{"formula": "Sr₂HfS₄", "sg": "Pbam, no. 55", "xc": "r²SCAN with spin–orbit coupling", "undoped Seebeck coefficient (900 K) [μV/K]": -259}
{"formula": "SrAg₂Al₅", "sg": "Immm, no. 71", "xc": "r2SCAN", "plasma energy (a) [eV]": 6.4, "plasma energy (b) [eV]": 4.6, "plasma energy (c) [eV]": 4.9}
{"formula": "FeAlO₃", "sg": "Pna2₁, no. 33", "xc": "r²SCAN+U and HSE06", "static dielectric constant": 14.4}
{"formula": "Bi₂ZnZrO₆", "sg": "R3, no. 146", "case": "hole carriers", "xc": "HSE06 with spin–orbit coupling", "Seebeck coefficient at 600 K (doping 1e+18 per cm³) [μV/K]": 833, "Seebeck coefficient at 600 K (doping 1e+19 per cm³) [μV/K]": 634, "Seebeck coefficient at 600 K (doping 1e+20 per cm³) [μV/K]": 436, "Seebeck coefficient at 600 K (doping 1e+21 per cm³) [μV/K]": 238}
{"formula": "Sr₃Al₂MoO₉", "sg": "P-3m1, no. 164", "case": "at T = 600 K", "xc": "r2SCAN", "median free path (heat carriers) [nm]": 5.9, "median speed (heat carriers) [km/s]": 3.7, "median lifetime (heat carriers) [ps]": 2.1}
{"formula": "Ag₂CuPS₄", "sg": "I-4, no. 82", "case": "hole carriers", "xc": "r²SCAN with spin–orbit coupling", "Seebeck coefficient at 300 K (doping 1e+18 per cm³) [μV/K]": 651, "Seebeck coefficient at 300 K (doping 1e+19 per cm³) [μV/K]": 454, "Seebeck coefficient at 300 K (doping 1e+20 per cm³) [μV/K]": 272, "Seebeck coefficient at 300 K (doping 1e+21 per cm³) [μV/K]": 136}
{"formula": "BaCa₃F₈", "sg": "Pm-3m, no. 221", "xc": "r2SCAN", "isochoric specific heat at 298 K [J/(g K)]": 0.653}
{"formula": "SrSb₂F₁₂", "sg": "P-1, no. 2", "xc": "r²SCAN+rVV10 and r²SCAN", "strongest infrared line [cm-1]": 619, "strongest infrared line's intensity [km/mol]": 500, "total infrared intensity [km/mol]": 2735, "highest polar longitudinal frequency [cm-1]": 725}